Calculated properties

At the ωB97X-D3(BJ) level, gaseous Zr(SiMe3)(OMe)3⁻ (doublet, anion of: trimethoxo(trimethylsilyl)zirconium) (remark: the ion is at best metastable) shows a largest angle subtended at Zr by O and Si of 134 deg.